Calculated properties

[PBEsol] orthorhombic PdCr2B2 (Immm, No. 71) (remark: not the ground state; doubtful): V/N = 9.8 Å3/atom
[PBEsol] CuNiO2 (Pmmm): V/N = 10.1 Å3/atom
[PET-OMat-S (machine-learned potential)] orthorhombic Ti3TaC2Ge2 (Pmm2, No. 25): V/N = 14.4 Å3/atom
[SevenNet-0 (machine-learned potential)] monoclinic NiPdGe2 (P21/m, No. 11), at p = 3 GPa: V/N = 14.7 Å3/atom